crystal & space group & system & functional & remark & result \\
\hline
tetragonal Ir$_{3}$Si & I4/mcm & after r2SCAN structural relaxation & HSE06 + Boltzmann transport with a constant relaxation time & the same calculation in r2SCAN missed its lab check on Hall coefficients for a constant mean free path; the mean Hall coefficient's sign depends on the scattering that is assumed & ordinary weak-field Hall coefficient at 295 K (negative if electron-like) (field along a) -0.316 ×10⁻¹⁰ m³/C; ordinary weak-field Hall coefficient at 295 K (negative if electron-like) (field along c) 0.679 ×10⁻¹⁰ m³/C; ordinary weak-field Hall coefficient at 295 K (negative if electron-like) (averaged over directions) 0.016 ×10⁻¹⁰ m³/C \\
Li2Ca & Fd-3m & r2SCAN structure & HSE06 + Boltzmann transport with a constant mean free path & the same calculation in r2SCAN missed its lab check & ordinary weak-field Hall coefficient at 295 K (negative if electron-like) -1.40 ×10⁻¹⁰ m³/C \\
tetragonal As$_{2}$HfNi$_{4}$ & P4$_{2}$/mnm & after r2SCAN structural relaxation & r2SCAN + SOC + Boltzmann transport with a constant relaxation time & the same calculation in r2SCAN missed its lab check on Hall coefficients for a constant mean free path & ordinary weak-field Hall coefficient at 295 K (negative if electron-like) (field along a) 1.33 ×10⁻¹⁰ m³/C; ordinary weak-field Hall coefficient at 295 K (negative if electron-like) (field along c) 2.59 ×10⁻¹⁰ m³/C; ordinary weak-field Hall coefficient at 295 K (negative if electron-like) (averaged over directions) 1.75 ×10⁻¹⁰ m³/C \\
LuNi$_{2}$ Laves phase & - & after r2SCAN structural relaxation & HSE06 + Boltzmann transport with a constant mean free path & the same calculation in r2SCAN missed its lab check & ordinary weak-field Hall coefficient at 295 K (negative if electron-like) 0.960 ×10⁻¹⁰ m³/C \\
cubic nickel diarsenide & - & after r2SCAN structural relaxation & PBEsol + Boltzmann transport with a constant relaxation time & the same calculation in r2SCAN missed its lab check on Hall coefficients for a constant mean free path & ordinary weak-field Hall coefficient at 295 K (negative if electron-like) 8.13 ×10⁻¹⁰ m³/C \\
tetragonal Cu$_{2}$Ge$_{2}$Y & I4/mmm & after r2SCAN structural relaxation & PBEsol + Boltzmann transport with a constant mean free path & the same calculation in r2SCAN missed its lab check & ordinary weak-field Hall coefficient at 295 K (negative if electron-like) (field along a) 4.14 ×10⁻¹⁰ m³/C; ordinary weak-field Hall coefficient at 295 K (negative if electron-like) (field along c) 2.00 ×10⁻¹⁰ m³/C; ordinary weak-field Hall coefficient at 295 K (negative if electron-like) (averaged over directions) 3.43 ×10⁻¹⁰ m³/C \\
LuCuSn & P63mc & r2SCAN structure & r2SCAN + Boltzmann transport with a constant mean free path & this method missed its lab check; the mean Hall coefficient's sign depends on the scattering that is assumed; the bands' parts of the mean Hall coefficient nearly cancel, so unequal scattering could change even its sign; so anisotropic that a polycrystal's value can lie far from the mean & ordinary weak-field Hall coefficient at 295 K (negative if electron-like) (field along a) -18.0 ×10⁻¹⁰ m³/C; ordinary weak-field Hall coefficient at 295 K (negative if electron-like) (field along c) -0.001 ×10⁻¹⁰ m³/C; ordinary weak-field Hall coefficient at 295 K (negative if electron-like) (averaged over directions) -12.0 ×10⁻¹⁰ m³/C \\
cubic Ge$_{7}$Ir$_{3}$ & Im$\bar{3}$m & after r2SCAN structural relaxation & HSE06 + Boltzmann transport with a constant mean free path & the same calculation in r2SCAN missed its lab check; its Fermi surface is small, so slight doping could change this greatly & ordinary weak-field Hall coefficient at 295 K (negative if electron-like) 362 ×10⁻¹⁰ m³/C \\
CaCu5-type Cu$_{5}$Y & - & after r2SCAN structural relaxation & r2SCAN + SOC + Boltzmann transport with a constant relaxation time & the same calculation in r2SCAN missed its lab check on Hall coefficients for a constant mean free path; so anisotropic that a polycrystal's value can lie far from the mean & ordinary weak-field Hall coefficient at 295 K (negative if electron-like) (field along a) -0.853 ×10⁻¹⁰ m³/C; ordinary weak-field Hall coefficient at 295 K (negative if electron-like) (field along c) -4.35 ×10⁻¹⁰ m³/C; ordinary weak-field Hall coefficient at 295 K (negative if electron-like) (averaged over directions) -2.02 ×10⁻¹⁰ m³/C \\
orthorhombic Rh$_{5}$Si$_{3}$ & Pbam & r²SCAN geometry, c < a < b setting & PBEsol + Boltzmann transport with a constant mean free path & the same calculation in r2SCAN missed its lab check & ordinary weak-field Hall coefficient at 295 K (negative if electron-like) (field along a) 2.55 ×10⁻¹⁰ m³/C; ordinary weak-field Hall coefficient at 295 K (negative if electron-like) (field along b) 2.68 ×10⁻¹⁰ m³/C; ordinary weak-field Hall coefficient at 295 K (negative if electron-like) (field along c) -0.114 ×10⁻¹⁰ m³/C; ordinary weak-field Hall coefficient at 295 K (negative if electron-like) (averaged over directions) 1.71 ×10⁻¹⁰ m³/C \\
LaOs4B4 & P42/n & r2SCAN structure & HSE06 + Boltzmann transport with a constant mean free path & the same calculation in r2SCAN missed its lab check & ordinary weak-field Hall coefficient at 295 K (negative if electron-like) (field along a) 5.01 ×10⁻¹⁰ m³/C; ordinary weak-field Hall coefficient at 295 K (negative if electron-like) (field along c) 5.87 ×10⁻¹⁰ m³/C; ordinary weak-field Hall coefficient at 295 K (negative if electron-like) (averaged over directions) 5.30 ×10⁻¹⁰ m³/C \\
YPt2B & P6222 & r2SCAN structure & r2SCAN + Boltzmann transport with a constant relaxation time & this method missed its lab check on Hall coefficients for a constant mean free path; the mean Hall coefficient's sign depends on the scattering that is assumed & ordinary weak-field Hall coefficient at 295 K (negative if electron-like) (field along a) -32.2 ×10⁻¹⁰ m³/C; ordinary weak-field Hall coefficient at 295 K (negative if electron-like) (field along c) -40.4 ×10⁻¹⁰ m³/C; ordinary weak-field Hall coefficient at 295 K (negative if electron-like) (averaged over directions) -35.0 ×10⁻¹⁰ m³/C \\
tetragonal Al$_{3}$AuLa & I4mm & after r2SCAN structural relaxation & LAK + Boltzmann transport with a constant relaxation time & the same calculation in r2SCAN missed its lab check on Hall coefficients for a constant mean free path & ordinary weak-field Hall coefficient at 295 K (negative if electron-like) (field along a) 1.42 ×10⁻¹⁰ m³/C; ordinary weak-field Hall coefficient at 295 K (negative if electron-like) (field along c) 0.406 ×10⁻¹⁰ m³/C; ordinary weak-field Hall coefficient at 295 K (negative if electron-like) (averaged over directions) 1.08 ×10⁻¹⁰ m³/C \\
tetragonal CoIn$_{5}$Y & P4/mmm & after r2SCAN structural relaxation & r2SCAN + Boltzmann transport with a constant relaxation time & this method missed its lab check on Hall coefficients for a constant mean free path & ordinary weak-field Hall coefficient at 295 K (negative if electron-like) (field along a) 1.73 ×10⁻¹⁰ m³/C; ordinary weak-field Hall coefficient at 295 K (negative if electron-like) (field along c) -3.56 ×10⁻¹⁰ m³/C; ordinary weak-field Hall coefficient at 295 K (negative if electron-like) (averaged over directions) -0.031 ×10⁻¹⁰ m³/C \\
δ-Ga$_{3}$Ni$_{5}$ & - & r²SCAN geometry, c < a < b setting & PBEsol + Boltzmann transport with a constant mean free path & the same calculation in r2SCAN missed its lab check; a component's sign depends on the scattering that is assumed & ordinary weak-field Hall coefficient at 295 K (negative if electron-like) (field along a) -2.25 ×10⁻¹⁰ m³/C; ordinary weak-field Hall coefficient at 295 K (negative if electron-like) (field along b) -3.22 ×10⁻¹⁰ m³/C; ordinary weak-field Hall coefficient at 295 K (negative if electron-like) (field along c) -0.549 ×10⁻¹⁰ m³/C; ordinary weak-field Hall coefficient at 295 K (negative if electron-like) (averaged over directions) -2.01 ×10⁻¹⁰ m³/C \\
tetragonal Pb$_{4}$Pt & P4/nbm & after r2SCAN structural relaxation & r2SCAN + SOC + Boltzmann transport with a constant mean free path & the same calculation in r2SCAN missed its lab check; the mean Hall coefficient's sign depends on the scattering that is assumed & ordinary weak-field Hall coefficient at 295 K (negative if electron-like) (field along a) -4.86 ×10⁻¹⁰ m³/C; ordinary weak-field Hall coefficient at 295 K (negative if electron-like) (field along c) -3.66 ×10⁻¹⁰ m³/C; ordinary weak-field Hall coefficient at 295 K (negative if electron-like) (averaged over directions) -4.46 ×10⁻¹⁰ m³/C \\